Computed values

In experiments on SiO2 (amorphous), the ionisation energy is 9.4 eV. Within PBE+D3, the (0001) face of α-quartz silicon dioxide (P3$_{1}$21, #152) (5.5 Å thick film) is found to have an ionization potential of 8.42 eV.
ordered ScAl$_{0.5}$In$_{0.5}$O$_{3}$ (R3, #146) was studied in B3LYP (remark: doubtful: it includes the strain energy of another functional's geometry), where its energy of mixing from ScInO3 and ScAlO3 in the R3c structure equals 22.90 meV/atom.
The (11$\bar{2}$0) face of Al$_{2}$GaN$_{3}$ (P3m1, #156) (9.4 Å thick film) was studied in HSE06@PBE, where its electron affinity equals 3.07 eV.
Within HSEsol, Ni$_{3}$Cs$_{2}$Se$_{4}$ (Fmmm, #69) is found to have a calculated smallest direct gap of 2.268 eV.
ordered Cd$_{0.25}$Hg$_{0.25}$Zn$_{0.5}$S (P3m1, #156) was studied in GGA-PBE, where its volume equals 23.2 Å³/atom.
Within GGA-PBE, ordered Ta$_{0.5}$Nb$_{0.5}$C (P4/mmm, #123) (remark: doubtful) is found to have a density of states within about 0.4 eV of the Fermi level of 0.344 states/eV per atom.
Within r²SCAN, a (100)-oriented film of manganese aluminum germanide (ca. 10 Å thick) is found to have a magnetic moment of 0.94 μB/atom.
The (11$\bar{2}$0) face of Cd$_{2}$SrSb$_{2}$ (P$\bar{3}$m1, #164) (4.8 Å thick film) was studied in GGA-PBE, where its surface energy equals 0.39 J/m2.